First-principles data

* Y2Ag2HfZrS8 in C2/m, no. 12: MACE-MPA-0 (machine-learned potential) average volume per atom 24.0 A^3/atom
* HfTa2W8 in C2/m, no. 12: PET-MAD-S 1.6 (machine-learned potential) average volume per atom 16.7 A^3/atom
* ordered Hg0.6Cd0.4S in R3m, no. 160: hybrid DFT (HSE06) computed VBM–CBM gap 0.88 eV
* Co3Pt2PdNi2 in Pmmm: DFT (PBEsol) ρ 13.41 g/cm3, mean NN distance 2.539 Å, unit cell dimension a 3.629 Å, b-axis length 3.667 Å, lattice constant c 7.360 Å, mean Co-site bond distance (CN = 12) 2.574 Å